DFT (r2SCAN) gives Zr2Co21B6 in Fm-3m a V$_{zz}$(Zr) of 0.00 ×10²¹ V/m², a V$_{zz}$(B) of 0.31 ×10²¹ V/m², an electric field gradient asymmetry η at the boron nucleus of 0.00, an unsigned quadrupole coupling constant (QCC) of B of 0.304 MHz and a highest-frequency B NQR line of 0.152 MHz. r2SCAN+rVV10 predicts that PdBi4 in P4/nbm has a V$_{zz}$(Pd) of -2.03 ×10²¹ V/m², an electric field gradient asymmetry η at the palladium nucleus of 0.00, an unsigned quadrupole coupling constant (QCC) of Pd of 32.3 MHz, a highest-frequency Pd NQR line of 9.70 MHz, a V$_{zz}$(Bi) of -12.2 ×10²¹ V/m² and an electric field gradient asymmetry η at the bismuth nucleus of 0.53. DFT (r2SCAN) predicts that orthorhombic Pt1 Rh1 Zr4 in Cmmm has a V$_{zz}$(Rh) of -5.53 ×10²¹ V/m² and an electric field gradient asymmetry η at the rhodium nucleus of 0.07. r2SCAN+rVV10 gives tetragonal Ag2 Au1 Si1 Te4 in I-42m a V$_{zz}$(Ag) of -3.11 ×10²¹ V/m², an electric field gradient asymmetry η at the silver nucleus of 0.00, a V$_{zz}$(Si) of -0.05 ×10²¹ V/m², an electric field gradient asymmetry η at the silicon nucleus of 0.00, a V$_{zz}$(Te) of 36.5 ×10²¹ V/m² and an electric field gradient asymmetry η at the tellurium nucleus of 0.33. r2SCAN+U gives triclinic Ag1 Br8 Li2 Pu1 in P-1 a V$_{zz}$(Li) of 0.065 ×10²¹ V/m², an electric field gradient asymmetry η at the lithium nucleus of 0.09, an unsigned quadrupole coupling constant (QCC) of Li of 0.063 MHz, a highest-frequency Li NQR line of 0.032 MHz, a V$_{zz}$(Ag) of -1.96 ×10²¹ V/m² and an electric field gradient asymmetry η at the silver nucleus of 0.84. DFT (r2SCAN) gives tetragonal In1 Rh8 in I4/mmm a V$_{zz}$(In) of 1.74 ×10²¹ V/m², an electric field gradient asymmetry η at the indium nucleus of 0.00, an unsigned quadrupole coupling constant (QCC) of In of 32.4 MHz and a highest-frequency In NQR line of 5.40 MHz. r2SCAN+rVV10 predicts that orthorhombic Cs2 K1 O2 Pt1 in Pnnm has a V$_{zz}$(Cs) of -13.4 ×10²¹ V/m², an electric field gradient asymmetry η at the cesium nucleus of 0.20, an unsigned quadrupole coupling constant (QCC) of Cs of 1.11 MHz, a highest-frequency Cs NQR line of 0.237 MHz, a V$_{zz}$(K) of 6.35 ×10²¹ V/m² and an electric field gradient asymmetry η at the potassium nucleus of 0.41. DFT (r2SCAN) gives monoclinic C1 Fe2 Mn1 Sn1 in C2/m a V$_{zz}$(Sn) of 6.29 ×10²¹ V/m², an electric field gradient asymmetry η at the tin nucleus of 0.52, a V$_{zz}$(C) of -0.22 ×10²¹ V/m² and an electric field gradient asymmetry η at the carbon nucleus of 0.16.